First-principles data

HSE06 gives orthorhombic strontium zinc oxysulfide (Pca2₁, #29) a calculated bandgap of 3.5 eV. r2SCAN predicts that hexagonal Ir₆In₅B₂ (P6̄2m, #189) has a density of states at the Fermi level of 0.55 per eV per atom. HSE06 gives Ca4NpN5 (I4/m) a calculated direct gap Eg^dir of 2.57 eV, a calculated Eg^SOC of 2.18 eV and a calculated lowest direct energy gap with spin–orbit effects of 2.36 eV. HSE06 predicts that Rb2LiGdI6 (Fm-3m) has a calculated bandgap of 3.8 eV. r²SCAN+rVV10 gives Y3Te2S (P-3m1) a volume-normalised absorption cross-section of a small spherical particle in water over 400–700 nm of 31 μm²/μm³ and a volume-normalised absorption cross-section of a small spherical particle in water over 700–1350 nm of 11 μm²/μm³. r2SCAN predicts that NiPdB (Fdd2) has a Re(ε) at 633 nm of -2.0 and an imaginary part of the relative permittivity at 633 nm of 18. r2SCAN gives Ta4Nb2Ge3C3 (C2/c) an average Bader charge of Ta of 1.51 e, an average Bader charge of Nb of 1.37 e, an average Bader charge of Ge of -0.97 e and an average Bader charge of C of -1.96 e. r2SCAN gives rhombohedral Sc₃Hf₃TiN₈ (R3̄m, #166) a volume-normalised absorption cross-section of a small spherical particle in water over 400–700 nm of 5.6 μm²/μm³ and a volume-normalised absorption cross-section of a small spherical particle in water over 700–1350 nm of 18 μm²/μm³.